Calculated properties

[r2SCAN+rVV10] ZnInSb [Pnma, orthorhombic]: ε2 at 0.5 eV excluding the intraband (Drude) term = 18, ε2 at 0.75 eV excluding the intraband (Drude) term = 40, ε2 at 1 eV excluding the intraband (Drude) term = 52, ε2 at 1.25 eV excluding the intraband (Drude) term = 52, ε2 at 1.5 eV excluding the intraband (Drude) term = 59, ε2 at 2 eV excluding the intraband (Drude) term = 53
[r²SCAN] CrFe4Pd [F-43m, cubic]: ε2 at 3 eV excluding the intraband (Drude) term = 16, ε2 at 5 eV excluding the intraband (Drude) term = 8.0